Fe<sub>5</sub>Pd<sub>2</sub>O<sub>12</sub> in P-1, no. 2 by r2SCAN+U -> total magnetic moment per atom 0.3 μB per atom
Mn<sub>6</sub>FeIr<sub>3</sub> in I4<sub>1</sub>md, no. 109 by r²SCAN -> total magnetic moment per atom 0.0 μB per atom
Mn<sub>4</sub>Fe<sub>3</sub>ZnC<sub>2</sub> in I4/mmm, no. 139 by r²SCAN -> total magnetic moment per atom 2.0 μB per atom
Pb<sub>2</sub>TiGeO<sub>6</sub> in P4mm, no. 99 by r2SCANh -> total magnetic moment per atom 0.0 μB per atom